First-principles data

Crystal  Symmetry  Theory  Remark  Result
orthorhombic Ti3Sb  Cmcm, no. 63  r²SCAN  -  ρ 6.271 g/cm3; ⟨dNN⟩ 2.763 Å; a 5.640 Å; unit cell dimension b 10.51 Å; unit-cell edge length c 4.743 Å; average distance from the Sb site to its 12 nearest neighbors 2.931 Å
rhombohedral B3Al5Sb7As  R3m, no. 160  HSE06  -  calculated band gap 0.3 eV
tetragonal GaAl4N5  I-4, no. 82  vdW-DF3-opt1  doubtful  electron effective mass m* 0.38 mₑ
monoclinic Ir3AgNi  Cm, no. 8  optB88-vdW  -  density of states N(E) averaged over approximately EF ± 0.2 eV 1.238 states/eV per atom